CuI, doped with 10^16.5 cm⁻³ Li, grown at 260 °C with anion share 0.92; VASP (PBEsol with hybrid band edges); log10 of the holes per cm³: 19.11; log10 of the compensating charge per cm³: 17.03; log10 of the solubility per cm³: 21.29; supersaturation: -0.507 eV
calcite-type GaBO₃; r2SCAN+rVV10; hole mass in the heaviest direction: 3.19 mₑ; holes' distance to the next band at their edge: 0.00 eV; electrons' least distance to the next band, among the states near their edge: 2.07 eV; holes' least distance to the next band, among the states near their edge: 0.00 eV
Th-Cu-Sn compound ThCu₂Sn₂ [I4/mmm, tetragonal], (103) facet; r2SCAN+rVV10; work function: 3.94 eV
MoTe2: monolayer MoTe2 with 3 Mo added, structure 429b9e; DFT (r2SCAN); energy from the start: -0.57 eV
Li2BaI4 [P4/nbm]; r2SCAN+rVV10; volume: 36.6 Å³/atom
La-Ir-Sn compound LaIr₂Sn₂ [P4/nmm, tetragonal]; DFT-PBE; volume: 22.3 Å³/atom
WMnB [Pnma]; DFT (r2SCAN); largest atomic moment: 1.92 μB; magnetisation: 0.70 T; size of the spin polarisation at Fermi level: 12 %; lead of parallel spins over the best other order: 64 meV per magnetic atom
MgCdF₄ (magnesium cadmium fluoride) [P2/c, monoclinic]; GW (G₀W₀@r2SCAN); calculated band gap: 8.39 eV